rhombohedral AsGa<sub>7</sub>N<sub>2</sub>P<sub>4</sub> (space group R3m, #160) / PET-OMat-S (machine-learned potential) / polycrystalline shear modulus in the Voigt-Reuss-Hill approximation 47.18 GPa / Young's modulus (Voigt–Reuss–Hill average) 118.5 GPa / elastic stiffness coefficient c<sub>11</sub> 143.2 GPa / elastic stiffness coefficient c<sub>12</sub> 50.93 GPa / elastic stiffness coefficient c<sub>13</sub> 38.87 GPa / elastic stiffness coefficient c<sub>33</sub> 186.1 GPa
trigonal GaN<sub>3</sub>Sc<sub>2</sub> (space group P3m1, #156) / HSE06 / calculated minimum direct energy gap 3.516 eV
orthorhombic BCo (space group Pnma, #62) / HISS (remark: without LO-TO splitting) / highest phonon wavenumber at q = 0 (without LO–TO splitting) 743 cm^-1
triclinic Ag<sub>2</sub>BGaSSe<sub>3</sub> (space group P1, #1), +1% biaxial strain parallel to (001) / HSE06 / calculated minimum direct energy gap 2.171 eV